When triclinic Sn2GeSiO8 (P-1, #2) is calculated with HSE03 (remark: doubtful: it includes the strain energy of another functional's geometry), the energy of mixing from Ge3SiO8 and Sn3SiO8 in the C2/m structure is 14.65 meV/atom.